atomic N adsorbed on Rh(111) precovered with 1.3 hfac per nm², 1.57 nm² cell, hfac: hexafluoroacetylacetonate | RPBE//rev-vdW-DF2 (remark: the same calculation in rev-vdW-DF2 missed its lab check on clean surfaces) | reaction energy of formation from gaseous NH$_3$ and gaseous H$_2$ 0.82 eV
CH$_3$CNCH$_3$* on Al-terminated Ni$_2$Al$_3$(10$\bar{1}$1) | optB88-vdW//rev-vdW-DF2 (remark: the same calculation in rev-vdW-DF2 missed its lab check) | ΔE$_f$ (vs. CH$_4$(g), NH$_3$(g), H$_2$(g)) 1.47 eV
Al(CH3CH(CH2)CH3)I adsorbed on Al/Cu-terminated θ-CuAl2(101) | r2SCAN+rVV10//rev-vdW-DF2 (remark: the same calculation in rev-vdW-DF2 missed its lab check) | formation energy ΔE$_f$ with respect to solid aluminum and gaseous CH$_4$, HI and H$_2$ 0.50 eV
atomic Rh adsorbed on Si-terminated MnP-type RhSi(011) (axes b < a < c) precovered with 15.2 Si per nm², 1.58 nm² surface supercell | r2SCAN+rVV10//rev-vdW-DF2 (remark: the same calculation in rev-vdW-DF2 missed its lab check on clean surfaces) | E$_{form}$ relative to bulk Rh -0.72 eV | ΔΔE_ads vs. clean surface (positive = weaker binding) -1.49 eV
O at an interstitial site in amorphous In-Ga-Zn oxide (In:Ga:Zn = 2:1:2 at. ratio), where the defect of charge 0 is a peroxide species, first O coordinated to Zn at 2.00 Å and In at 2.14 Å, second to Zn at 1.93 Å and In at 2.27 Å, E$_F$ at the bottom of the conduction band, with respect to 1/2 O$_2$ | DD-PBE0 (remark: a learned potential made the glass; not checked against measurements, and a related check on crystals missed; one site in one model; includes a lasting rearrangement of the glass) | E$_f$ (q = -2) -0.77 eV
O vacancy near the interface of amorphous SiO$_2$ on monolayer MoS$_2$, 6.5 Å inside amorphous SiO$_2$ from interface 2, site coordinated by 2 Si, Fermi level at the valence band maximum of single-layer MoS$_2$, relative to O$_2$ molecules | HSE06+D3(BJ) (remark: one site in one model; a nearby site is lower; a lower state of another sort isn't counted; not converged with the cell's size; not checked against measurements) | E$_f$ (q = +1) 7.55 eV
H interstitial near the HfSiO$_4$–Si(001) interface, 0.1 Å into the Si from interface 2, the lower (001) face of Si against HfSiO4, bonded to 1 O at charge +1, bonded to 1 Si at charge -1, Fermi level at the VBM of Si, against H2 molecules | HISS (remark: one site in one model; not checked against measurements) | E$_f$ (q = +1) 0.20 eV
interstitial H near the interface of amorphous Al2O3 on SnO(001), 0.0 Å into the SnO from interface 1, bonded to 1 O at charge +1, bonded to 1 Sn at charge -1, Fermi level at the VBM of SnO, against H2 molecules | HSE06+D3(BJ) (remark: one site in one model; includes a wider rearrangement of the stack; the H stays a proton, with its electrons on the stack's own atoms; not checked against measurements) | E$_f$ (q = 0) 0.94 eV
one N atom replacing one O atom in amorphous Ga-Zn oxide (Ga:Zn atomic ratio 2:1), O site, originally CN = 3 with r(O–Ga) = 1.82, 1.95 Å and r(O–Zn) = 1.98 Å, E$_C$ − E$_F$ = 0, w.r.t. ½N$_2$ and ½O$_2$ | HSE06 (relaxed in HSE06) (remark: a learned potential made the glass; not checked against measurements, and a related check on crystals missed; one site in one model) | E$_f$ (q = +1) 5.32 eV | E$_f$ (q = 0) 4.31 eV | E$_f$ (q = -1) 3.52 eV
O at an interstitial site in amorphous In-Ga-Zn oxide (In:Ga:Zn = 1:4:1 at. ratio), at a site where it sits at charge 0 as a peroxide ion, one O bonded to Ga at 1.92 and 1.95 Å, the other O to Ga at 2.03 Å and Zn at 2.06 Å, E$_F$ at the CBM, referenced to ½O$_2$ | DD-PBE0 (remark: a learned potential made the glass; not checked against measurements, and a related check on crystals missed; one site in one model; includes a lasting rearrangement of the glass) | E$_f$ (q = -2) -2.63 eV
cyclo[C(CHCH2)CHCHCHCH] adsorbed on Ni-terminated δ-Ni2Si(100) (axes b < a < c) precovered with 15.3 Si per nm², 1.05 nm² surface supercell | rev-vdW-DF2 (remark: this method missed its lab check on clean surfaces) | reaction energy of formation from gaseous CH$_4$ and gaseous H$_2$ 7.08 eV | ΔΔE_ads vs. clean surface (positive = weaker binding) 1.06 eV
V_Ga near the interface of Si$_3$N$_4$ on the polar faces of Al$_{0.25}$Ga$_{0.75}$N, 0.7 Å into the Al0.25Ga0.75N from interface 1, the metal face, (0001), of Al0.25Ga0.75N against Si3N4, at a site bonded to 4 N, Fermi level at the VBM of Al0.25Ga0.75N, against α-Ga | HSE06 (remark: one site in one model; includes a wider rearrangement of the stack; a hybrid's energy for a metal is a doubtful reference; not checked against measurements) | E$_f$ (q = +2) 4.21 eV | E$_f$ (q = +1) 4.94 eV
CCHCHCC on the Al/Cu-terminated η2-CuAl(001) surface, with a the longest and b the shortest cell axis | rev-vdW-DF2 (remark: this method missed its lab check) | reaction energy of formation from gaseous CH$_4$ and gaseous H$_2$ 7.30 eV
self-trapped holes (a peroxide at charge +2) in amorphous In-Zn oxide (In:Zn = 5:1), localized on atoms within a few Å of an O site at the valence band maximum, initial O–In 2.16, 2.16, 2.25, 2.49 Å, E$_F$ = E$_{CBM}$, referenced to the defect-free film | r2SCAN (remark: a learned potential made the glass; not checked against measurements, and a related check on crystals missed; a single hole may be bound too weakly; one site in one model; the holes would rather be in the valence band) | E$_f$ (q = +1) 1.07 eV
OOH adsorbed at Ru(0001) with 1.9 nm⁻² of pre-adsorbed chd, 1.59 nm² cell, chd: 1,3-cyclohexadiene | rev-vdW-DF2 (remark: this method missed its lab check on clean surfaces; an adsorbed state may be short-lived) | reaction energy of formation from gaseous H$_2$O and gaseous H$_2$ 2.81 eV
one Cl atom replacing one O atom in amorphous In-Zn oxide (In:Zn atomic ratio 1:5), site average, E$_F$ at the conduction-band edge, referenced to ½Cl$_2$ and ½O$_2$ | HSE06 (relaxed in HSE06) (remark: a learned potential made the glass; not checked against measurements; the sites that gave a value needn't be typical; some sites trap no further electrons; some of its traps are shallow in r2SCAN, and may ionise in a larger cell) | E$_f$ (q = -1) 3.35 eV
CCCH$_2$CH$_2$C(O)O adsorbed on the Ir (100) facet | optB88-vdW//rev-vdW-DF2 (remark: the same calculation in rev-vdW-DF2 missed its lab check) | ΔE$_f$ (vs. CH$_4$(g), H$_2$O(g), H$_2$(g)) 4.42 eV
an O vacancy near the interface of amorphous La2O3 on amorphous HfO2, 1.5 Å into the amorphous La2O3 from interface 2, at a site bonded to 1 Hf + 2 La, Fermi level at the VBM of amorphous La2O3, against O2 molecules | HISS (remark: one site in one model; not checked against measurements) | E$_f$ (q = +1) 2.43 eV | E$_f$ (q = 0) 6.90 eV
NiCl on Ni/Si-terminated NiSi(111) in the presence of preadsorbed iodine (5.2 × 10¹⁴ atoms/cm²), 1.16 nm² surface supercell | r2SCAN+rVV10//rev-vdW-DF2 (remark: the same calculation in rev-vdW-DF2 missed its lab check on clean surfaces; the layer rearranges into a higher form than its reference, and a lower one may exist) | formation energy, ΔE$_{form}$, using solid Ni, HCl gas and H$_2$ gas as references -1.42 eV | ΔΔE_ads vs. clean surface (positive = weaker binding) 0.63 eV
interstitial oxygen in amorphous gallium zinc oxide (Ga:Zn = 1:2), at a site where it rests at charge 0 as a peroxide ion, with O bonded to Zn at 1.97 Å, Zn at 2.04 Å, Zn at 2.20 Å, and O bonded to Zn at 2.01 Å, Ga at 2.20 Å, Zn at 2.50 Å, Fermi level at the conduction band minimum, against ½O2 | DD-PBE0 (remark: a learned potential made the glass; not checked against measurements, and a related check on crystals missed; one site in one model) | E$_f$ (q = -2) -2.86 eV
Ta(CH$_2$)(ads) on nitrogen-terminated ε-TaN(10$\bar{1}$1) | RPBE//rev-vdW-DF2 (remark: the same calculation in rev-vdW-DF2 missed its lab check) | formation energy, ΔE$_{form}$, using solid Ta, CH$_4$ gas and H$_2$ gas as references 1.74 eV
vacant O site near the junction of HfO$_2$ with the (001) surface of Ge, 2.4 Å into the amorphous HfO2 from interface 1, the upper (001) face of Ge against HfO2, at a site bonded to 3 Hf, Fermi level at the VBM of Ge, against O2 molecules | HSE06 (remark: one site in one model; a lower structure may be missing; not checked against measurements) | E$_f$ (q = +2) 2.16 eV
interstitial H defect in the near-interface region of an amorphous HfO$_2$/monolayer WS$_2$ stack, 0.4 Å into the monolayer WS2 from interface 1, bonded to 1 O at charge +1, bonded to 1 Hf at charge -1, Fermi level at the VBM of monolayer WS2, against H2 molecules | HISS (remark: one site in one model; not checked against measurements) | E$_f$ (q = +1) -2.26 eV | E$_f$ (q = 0) 1.98 eV
Al(N(CH$_3$)$_2$)3I adsorbed on Al-terminated D0₂₃-ZrAl$_3$(110) | optB88-vdW//rev-vdW-DF2 (remark: the same calculation in rev-vdW-DF2 missed its lab check) | formation energy E$_f$ with respect to solid aluminum and gaseous CH$_4$, NH$_3$, HI and H$_2$ 0.25 eV